Calculated properties

formula	space group	case	functional	remark	result	expt.
tetragonal Ru2KSb2	I4/mmm, tetragonal	-	r2SCAN+rVV10	-	enthalpy of formation -0.18 eV atom⁻¹	-
spinel Ni2GeO4	-	-	r2SCAN, Reuss's bound at 300 K	-	bulk modulus in the Reuss approximation at T = 300 K from the r2SCAN meta-GGA 202.6 GPa	bulk modulus 203 GPa
(01-18) rhombohedral Mo2NbTi2 surface	R-3m, rhombohedral	-	r²SCAN	-	electron work function 4.16 eV	-
(01-18) rhombohedral Sc4Sb3Se surface	R-3m, rhombohedral	-	r²SCAN	-	electron work function 3.83 eV	-
Heusler Au2ZrIn	Fm-3m	(111) surface	r²SCAN	-	surface energy σ 0.99 J m⁻²	-
(112) tetragonal PtPd5Si surface	P4/mmm, tetragonal	-	r²SCAN	-	surface energy σ 1.54 J m⁻²	-
(100) orthorhombic Sb3AsS6 surface	Pmc2_1, orthorhombic	-	r2SCAN+rVV10	-	semilocal ionisation potential IP = E_vac − E_V 5.57 eV; electron affinity at the semilocal level 4.53 eV	-
triclinic Mn13Ge2	P-1, triclinic	-	r2SCAN+rVV10	-	enthalpy of formation -0.05 eV atom⁻¹	-
hexagonal La2O3	P-3m1	interstitial Br	r2SCAN, against HSE06's band edges	-	donor energy level below the bottom of the conduction band 2.57 eV; acceptor charge transition level referenced to the VBM 2.87 eV; deepest defect level measured from the nearest band edge 2.57 eV	-
BaPt5	P6/mmm	(10-10) surface	r²SCAN	-	surface energy σ 1.46 J m⁻²	-
Ca2CdZn2Se5	I-4m2	-	r2SCAN+rVV10	-	net spin moment 0.00 Bohr magnetons per atom	-
(331) cubic ordered CdSe0.875S0.125 surface	F-43m, cubic	-	r²SCAN	-	surface energy σ 0.49 J m⁻²	-
SrNi2Pt3	P6/mmm	(20-21) surface	r²SCAN	-	surface energy σ 1.62 J m⁻²	-
SrPd2Ga3	P6/mmm	-	r²SCAN	-	enthalpy of formation -0.65 eV atom⁻¹	-
monoclinic HgAg2SiSeS3	Cm, monoclinic	neutral Ag vacancy (V_{Ag})	r²SCAN	-	change in total cell magnetization due to one vacancy 0.00 μB	-
Au2Bi3Sb	R-3	-	r2SCAN+rVV10	-	D_calc 11.68 g/cm^3; decomposition energy (negative if stable) 10 meV per atom; cohesive energy 3.02 eV atom⁻¹; electronic density of states at the Fermi level N(E_F) 0.44 per eV per atom	-
anti-Th3P4-type Bi3La4	-	-	r²SCAN	-	calculated band gap 0.00 eV	band gap 0 eV (anti-Th3P4 type, a metal, no gap)
(100) rock-salt NbC surface	-	-	r²SCAN	-	electron work function 3.65 eV	NbC (Fm-3m): work function 4.02 eV (298 K)
(101) tetragonal YB2C2 surface	P4/mbm, tetragonal	-	GGA-PBEsol	-	surface energy σ 2.01 J m⁻²	-
monoclinic Ba2SrB2O6	C2/m, monoclinic	-	an estimate of Eu²⁺'s light (r2SCAN+U ΔSCF and a learned potential's force constants, scaled to measurement)	-	estimated Eu²⁺ 5d–4f emission energy 1.65 eV	-
monoclinic IrY2O6	P2_1/c, monoclinic	-	r²SCAN	-	bulk elastic modulus 68 GPa	-
tetragonal Li3PS4	I-42m, tetragonal	-	r²SCAN	-	bulk elastic modulus 35 GPa	-
monoclinic Bi2PbCs2	C2/m, monoclinic	-	r2SCAN+rVV10	-	enthalpy of formation -0.44 eV atom⁻¹	-
monoclinic W8Cu4Y3SbO32	C2, monoclinic	NSP calculation	HSE	-	calculated band gap 2.36 eV	-
Nd3FeGaSe7	P63	-	HSE	4f levels left out	calculated band gap 2.35 eV	-
ferroelectric orthorhombic ZrO2	-	-	HSEsol	-	net spin moment 0.00 Bohr magnetons per atom	-
tetragonal Mo8WZr7O32	I-42m, tetragonal	-	r2SCAN+U	-	D_calc 6.94 g/cm^3; decomposition energy (negative if stable) 49 meV per atom	-
Fe2P-type Pd2Ge	-	-	revTPSS	-	D_calc 10.80 g/cm^3; electronic density of states at the Fermi level N(E_F) 0.22 per eV per atom	density 10.69 g/cm³ (Fe2P type, X-ray density)
(01-18) rhombohedral Pb3Te4 surface	R-3m, rhombohedral	-	r2SCAN+rVV10	perhaps lowered by a distortion	surface energy σ 0.32 J m⁻²	-
monoclinic Ca3Na2Si3O10	C2/c, monoclinic	-	PBE0	-	enthalpy of formation -2.94 eV atom⁻¹	-
orthorhombic BeZnO2	Pna2_1, orthorhombic	-	r2SCAN+rVV10	-	enthalpy of formation -2.32 eV atom⁻¹	-
Ag2Ga	P-62m	(10-10) surface	r²SCAN	-	electron work function 4.45 eV	-